Q: What does r2SCAN give for Mg on Si's site at the Lomer edge dislocation in Si (space group Fd-3m) (Burgers vector 1/2⟨110⟩, line along ⟨110⟩, glide plane (001), core structure: 5/7 ring, one defect per 15.4 Å of line) (remark: the crystal between the cell's cores is strongly sheared)?
A: The distance from Mg to its nearest atom (in the bulk, charge -1) is 2.51 Å, the Löwdin charge of Mg (in the bulk, charge -1) is 1.37 e and the Hirshfeld moment of Mg (in the bulk, charge -1) is 0.10 μB.